{"formula": "Au4Ag3In2", "sg": "C2/m, no. 12", "xc": "PET-MAD-S 1.6 (machine-learned potential)", "remark": "without LO-TO splitting", "highest optical phonon frequency at Γ [cm-1]": 136}
{"formula": "YGeBi", "sg": "Cmcm, no. 63", "case": "(001)-oriented surface, 12.4 Å film", "xc": "HISS", "remark": "doubtful: it includes the strain energy of another functional's geometry", "surface formation energy [J/m2]": 0.70}
{"formula": "NbWSnS6", "case": "P-on-S substitution (P_S) (next to 2 Nb and 1 W) in a sheet, 1 in 30", "xc": "mBEEF", "work function [eV]": 6.08}
{"formula": "Hf2Ti2NiPd", "sg": "Pmn21", "xc": "r²SCAN", "Pd–neighbour distance averaged over the 9 closest atoms [Å]": 2.780}
{"formula": "CaPd2InGa", "sg": "P4/nmm", "xc": "PET-OMat-S (machine-learned potential)", "B0 [GPa]": 75}
{"formula": "Ta2ZnCl6", "sg": "C2/m, no. 12", "xc": "rev-vdW-DF2", "remark": "doubtful: the average over energy may be far from the value at the Fermi level itself, and can even change the other way", "D(E) averaged from about 0.4 eV below to about 0.4 eV above EF [states/eV per atom]": 0.310}
{"formula": "SrTa2O6", "sg": "P-31m, no. 162", "case": "(10-11)-oriented surface, 10.4 Å film", "xc": "r2SCAN+rVV10", "surface formation energy [J/m2]": 0.92}
{"formula": "Cs2Sr2AsSb", "sg": "P4mm, no. 99", "case": "neutral vacant Cs site (Va_Cs) (9-fold site), 24-atom cell", "xc": "r²SCAN", "calculated largest gap near EF [eV]": 1.579, "calculated E_gap (HOMO-LUMO) [eV]": 0.000}
{"formula": "Ta5NbSi4", "sg": "P4/m", "xc": "r²SCAN", "density ρ [g cm⁻³]": 11.74, "mean nearest-neighbour distance [Å]": 2.532, "unit-cell parameter a [Å]": 6.691, "lattice parameter c [Å]": 3.505, "Nb–neighbour distance averaged over the 4 closest atoms [Å]": 2.627, "Ta–neighbour distance averaged over the 4 closest atoms [Å]": 2.632}
{"formula": "MgLaRhGe2", "sg": "I-4m2, no. 119", "case": "(100)-oriented surface, 8.3 Å film", "xc": "HSEsol", "work function [eV]": 3.34}
{"formula": "Pd3Cu", "sg": "P63/mmc, no. 194", "case": "(0001)-oriented surface, 8.9 Å film", "xc": "LDA", "work function [eV]": 5.50}
{"formula": "In2CoNiSb2", "sg": "R3m, no. 160", "case": "(11-20)-oriented surface, 8.7 Å film", "xc": "vdW-DF-C09", "remark": "doubtful: it includes the strain energy of another functional's geometry", "surface formation energy [J/m2]": 1.07}
{"formula": "LaRu2P2", "sg": "I4/mmm, no. 139", "case": "(101)-oriented surface, 11.3 Å film", "xc": "vdW-DF-cx", "work function [eV]": 4.51}
{"formula": "WFe2Ni", "sg": "I-4m2, no. 119", "case": "(100)-oriented surface, 3.6 Å film", "xc": "r²SCAN", "total magnetic moment per atom [μB/atom]": 1.36}
{"formula": "CaSn2O4", "sg": "Imma, no. 74", "case": "As-on-Sn substitution (As_Sn) (2-fold site), 25% As", "xc": "mBJ", "M_tot per cell [Bohr magnetons]": 1, "largest on-site spin moment [Bohr magnetons]": 0.455}
{"formula": "chalcopyrite AgGaSe2", "case": "Te-on-Ga substitution (Te_Ga), 25% Te", "xc": "HSE06", "calculated largest gap near EF [eV]": 0.802, "calculated E_gap (HOMO-LUMO) [eV]": 0.802, "M_tot per cell [Bohr magnetons]": 1, "largest on-site spin moment [Bohr magnetons]": 0.296, "measured": "undoped AgGaSe2 (I-42d): band gap = 1.83 eV"}
{"formula": "SrNiCu2", "sg": "R-3m, no. 166", "xc": "MACE-MPA-0 (machine-learned potential)", "average volume per atom [Å³/atom]": 19.9}
{"formula": "SrSiO3", "sg": "Pm-3m, no. 221", "case": "Er-on-Sr substitution (Er_Sr), 1 in 8", "xc": "r²SCAN", "remark": "doubtful", "calculated largest gap near EF [eV]": 1.349}
{"formula": "TiWMo2Se4Te4", "sg": "Cm, no. 8", "xc": "vdW-DF", "remark": "doubtful: it includes the strain energy of another functional's geometry", "energy of mixing ΔE_mix (reference states: WMoSe2Te2 and TiMoSe2Te2, both in space group C2/m) [meV atom⁻¹]": 3.161}
{"formula": "Al2S2ClBr", "sg": "Cm, no. 8", "case": "neutral vacant Br site (Va_Br), 36-atom cell, from the pure elements", "xc": "PBEsol+D3", "remark": "doubtful: it includes the strain energy of another functional's geometry", "E_f [eV]": 3.33}
{"formula": "La3MnGaS7", "sg": "P63", "case": "P substituting for S (site 1 of 3), 1 in 14", "xc": "HSE06", "remark": "not the ground state; doubtful: it includes the strain energy of another functional's geometry", "substitution energy [eV]": 3.29}
{"formula": "Pt5B2", "sg": "C2/c, no. 15", "case": "(110)-oriented surface, 9.0 Å film", "xc": "PBEsol", "surface formation energy [J/m2]": 1.90}
{"formula": "AgGaO2", "sg": "Pna21, no. 33", "case": "(010)-oriented surface, 7.1 Å film", "xc": "EV93", "E_vac − E_VBM [eV]": 5.33}
{"formula": "Co3In2O8", "sg": "C2/m, no. 12", "xc": "PET-OMat-S (machine-learned potential)", "average volume per atom [Å³/atom]": 10.7}
{"formula": "Ti2Cu3", "sg": "I4/mmm, no. 139", "xc": "r2SCAN+D3(BJ)-ATM", "D(E) averaged from about 0.4 eV below to about 0.4 eV above EF [states/eV per atom]": 0.633, "spin polarization P close to the Fermi level [%]": 0.99, "largest on-site spin moment [Bohr magnetons]": 0.513}
{"formula": "LaN2", "sg": "I4/mmm", "case": "neutral La vacancy, 24-atom cell", "xc": "LDA", "D(E) averaged from about 0.4 eV below to about 0.4 eV above EF [states/eV per atom]": 0.615}
{"formula": "InAl3As4", "sg": "P3m1", "case": "neutral Al-on-In antisite, 32-atom cell, from the pure elements", "xc": "PET-OMat-S (machine-learned potential)", "E_f [eV]": -0.68}
{"formula": "CdZnS2", "sg": "Pmm2, no. 25", "case": "neutral vacant Cd site (Va_Cd) (site 1 of 2), 24-atom cell", "xc": "rMS-RPBEl", "remark": "doubtful: the moment doesn't fit the electron count, so bands are partly filled on this k-mesh", "M_tot per cell [Bohr magnetons]": 1.554, "largest on-site spin moment [Bohr magnetons]": 0.213}
{"formula": "TaMnIr2", "sg": "P4/mmm, no. 123", "case": "Pb-on-Ta substitution (Pb_Ta), 1 in 8", "xc": "r²SCAN", "D(E) averaged from about 0.4 eV below to about 0.4 eV above EF [states/eV per atom]": 0.702, "spin polarization P close to the Fermi level [%]": -16.34, "M_tot per cell [Bohr magnetons]": 21.58, "largest on-site spin moment [Bohr magnetons]": 3.138}
{"formula": "Ag2FeSnS4", "sg": "Fmm2, no. 42", "case": "Ge-on-Sn substitution (Ge_Sn), 1 in 4", "xc": "MS1", "remark": "doubtful: it includes the strain energy of another functional's geometry", "substitution energy [eV]": 0.10}
{"formula": "KAgF5", "case": "(100) film, about 13 Å thick (on the ordered crystal's own axes)", "xc": "LDA", "D(E) averaged from about 0.2 eV below to about 0.2 eV above EF [states/eV per atom]": 0.078}
{"formula": "karrooite (MgTi2O5)", "case": "Sb-on-Ti substitution (Sb_Ti), 1 in 12", "xc": "HSE06", "remark": "doubtful: a hybrid seldom loses a moment, so this one has probably kept a false state from its start", "calculated largest gap near EF [eV]": 4.471, "calculated E_gap (HOMO-LUMO) [eV]": 0.000, "M_tot per cell [Bohr magnetons]": 0.000, "largest on-site spin moment [Bohr magnetons]": 0.001, "measured": "undoped MgTi2O5 (Cmcm): band gap = 3.6 eV (298 K)"}